Calculated properties

SiC (silicon carbide) [No. 186], interstitial Na at the core of the basal 90° Shockley partial dislocation with C core atoms, 4H polytype, Burgers vector 1/3⟨1-100⟩, line along ⟨11-20⟩, glide plane (0001), core structure: glide set, with the single-period reconstruction, one defect per 12.3 Å of line
functional: r2SCAN meta-GGA
distance from Na to its nearest atom (at the core, charge +1): 2.19 Å
Löwdin charge of Na (at the core, charge +1): 0.81 e
distance of its best site from the core's centre (charge +1): 2.6 Å
excess Voronoi volume of its best site in the clean core (charge +1): 1.1 %